DFT results

* monoclinic HfO2 in P21/c, Al on Hf's site next to Ta on Hf's site, charge +1, spin 1/2, about C1 symmetry, nucleus: Hf with 7 O at 2.03 to 2.28 Å, 2.28 Å from the atom with the most spin: DD-PBE0 on HSE06 geometries (remark: a lower, rearranged state exists; the isotropic part lacks core polarization) ¹⁷⁷Hf Fermi contact hyperfine interaction -14.3 MHz, dipolar ¹⁷⁷Hf hyperfine coupling constant T (A∥ = a_iso + 2T) -0.73 MHz